DFT results

Q: What does r²SCAN+D4 give for Sb4As2Te3 [R-3m]?
A: The density is 6.15 g/cm³, the E_compound − E_competing phases is 54 meV atom⁻¹ and the N(EF) is 0.09 per eV per atom.

Q: What does DFT-r2SCAN give for the Be8BC2N (111) surface [P4/mmm]?
A: The surface formation energy is 1.4 J/m^2.

Q: What does DFT-r2SCAN give for AuCuBa8O8 [Cm] (NM calculation)?
A: The ΔEf is -2.3 eV/atom.

Task: estimate the r²SCAN0 result for Ca7La2SmLuO9 [Cmmm].
Answer: density 5.31 g/cm³ and E_compound − E_competing phases 67 meV atom⁻¹